Computed values

clean Ru(0001) surface, Si atom (in Cl3Si; bonded to 3 Cl, and to Ru of the surface) of the adsorbed product of the step SiCl4 → SiCl3* + Cl*, surface concentration Γ = 0.99 nm⁻²; r2SCAN ΔSCF on r2SCAN+rVV10 geometries (remark: not checked against measurements; the product may have lower forms); core-level Si 2p3/2 binding-energy shift (relative to Si bonded to 4 Cl in gaseous SiCl4, after adding the adsorbate-free surface's work function): -3.77 eV; initial-state part of the Si 2p3/2 shift (relative to Si bonded to 4 Cl in gaseous SiCl4, after adding the adsorbate-free surface's work function): -0.90 eV; final-state (screening) part of the Si 2p3/2 shift (relative to Si bonded to 4 Cl in gaseous SiCl4, after adding the adsorbate-free surface's work function): -2.87 eV
amorphous gallium zinc oxide with an atomic Ga:Zn ratio of 2:1, Ga atom (bonded to 4 O; 3.42 Å from the defect) at an O vacancy holding one H (charge +1; as H on metal; the missing O was bonded to 2 Ga and 1 Zn; nearest metals Ga at 2.1 Å, Zn at 2.4 Å, Ga at 2.5 Å, Ga at 2.6 Å and Zn at 3.2 Å); r2SCAN (remark: not checked against measurements; a learned potential made the glass; without the cell's charged background, about 0.2 eV higher per unit of positive charge; with the core hole its sign may differ); initial-state Ga 1s binding-energy shift (relative to its element's mean in the defect-free film): 0.20 eV; initial-state Ga 1s binding-energy shift (relative to the same atom without the defect): 0.08 eV
perovskite-type BaZrO3 incorporating 1 Y on the Zr sublattice and 1 H in the interstices per 8 formula units, stress-free P1 cell, most stable ordering found, pseudocubic frame with a ≤ b ≤ c, single-domain state at 0 K, strain held fixed; PBEsol (remark: not checked against measurements; the cell is polar, so this may be a frozen ferroelectric's response); permittivity between fields of ±1 MV/cm (along b): 61.0; polarization induced by 1 MV/cm (along b, in the stiffer sense): 5.22 μC/cm²; energy density stored at 1 MV/cm (along b, in the stiffer sense): 2.58 J/cm³; polarization induced by 1 MV/cm (along b, in the softer sense): 5.41 μC/cm²; energy density stored at 1 MV/cm (along b, in the softer sense): 2.69 J/cm³
CHCHC(CC)CC(a) → CCHC(CC)CC(a) + H(a) on RuAl(110)-Al/Ru; rev-vdW-DF2 (remark: this method missed its lab check); activation barrier from the adsorbed reactant: 0.32 eV
an O vacancy with added 2 H near the interface of orthorhombic Hf0.5Zr0.5O2(100) on amorphous SiO2, 5.9 Å into the orthorhombic Hf0.5Zr0.5O2 from interface 1; HSE06 (remark: one site in one model); net spin moment (charge state +2): 0.00 μB
0.25 ML O(fcc)/Ir(111)-(2×2), surface Ir atom (bonded to 9 Ir, and to I of the adsorbate; 1.2 Å below the adsorbate-free surface's top heavy atom; one of 3 alike) beside intact adsorbed TiI4, surface concentration Γ = 0.98 nm⁻²; r2SCAN ΔSCF on r2SCAN+rVV10 geometries (remark: its lab check passed, but had no case like this; at best metastable, as a reacted form is lower; a bond of the surface opens); core-level Ir 4f7/2 binding energy (from the Fermi level, calibrated to one measured line): 60.26 eV; core-level Ir 4f7/2 binding-energy shift (relative to the substrate's own line): -0.55 eV; initial-state part of the Ir 4f7/2 shift (relative to the substrate's own line): -0.56 eV; final-state (screening) part of the Ir 4f7/2 shift (relative to the substrate's own line): 0.01 eV
amorphous Na2Si2O5, one N2 molecule, at one cell's lowest site, centred 2.31 Å from the nearest atom of the undisturbed glass, closest contact N to Na 2.61 Å; PBE0-D3(BJ) on r2SCAN+rVV10 geometries (remark: not checked against measurements; a learned potential made the glass; bonds of the glass change); solution energy (from the free gas, negative if bound): 0.02 eV
periclase (magnesium monoxide), pair made of a Na atom occupying a Mg lattice site and a B atom occupying a Mg lattice site (Na_Mg–B_Mg), q = -1, point group Cs; RPBE at r2SCAN's lattice; mean distance from B to 2 O neighbours (for the defect's B): 1.528 Å; mean distance from Na to 5 O neighbours (for the defect's Na): 2.182 Å